First-principles data

At the r2SCAN+rVV10 level, C$_9$H$_8$MnO$_6$ (P2$_1$) shows an average atomic basin volume of manganese from Bader analysis of 10.0 Å³, an average atomic basin volume of hydrogen from Bader analysis of 4.9 Å³, an average atomic basin volume of carbon from Bader analysis of 8.9 Å³ and an average atomic basin volume of oxygen from Bader analysis of 15.3 Å³.
At the r²SCAN level, CuPdPtSe4 (Imma) shows a DOS at the Fermi level (SOC included) of 0.47 per eV per atom.
At the r²SCAN level, CaAuGaAl (Cmc2$_1$) shows a ΔE$_f$ of -0.62 eV/atom.
At the r²SCAN level, FeRh$_2$Zn (P4/mmm) shows a number of electrons in occupied 3d states per Fe atom of 6.4, a centre of gravity of the occupied Fe 3d states with respect to the Fermi energy of -3.64 eV, a number of electrons in occupied 4d states per Rh atom of 8.6, a centre of gravity of the occupied Rh 4d states with respect to the Fermi energy of -2.40 eV, a number of electrons in occupied 3d states per Zn atom of 10 and a centre of gravity of the occupied Zn 3d states with respect to the Fermi energy of -6.88 eV.
At the HSE06 level, Fr$_2$Cu$_3$NiF$_{10}$ (P$\bar{1}$) shows a calculated bandgap energy of 4.29 eV.
At the r²SCAN level, RaHfSi$_3$O$_9$ (P$\bar{6}$c2) shows a volume per atom of 14.5 Å³/atom.
At the r2SCAN+U level, Cu6CrO8 (Fm-3m) shows a d$_{NN}$(Cu–O) of 1.90 angstrom and a d$_{NN}$(Cr–O) of 2.12 angstrom.
At the r2SCAN+rVV10 level, CuC$_4$N$_{10}$H$_{10}$Cl$_2$ (P$\bar{1}$) shows an effective mass m$_n$* for electrons 14° away from [1$\bar{1}$1] of 14 m_0 and an effective mass m$_n$* for electrons 8° away from [1$\bar{1}$$\bar{1}$] of 20 m_0.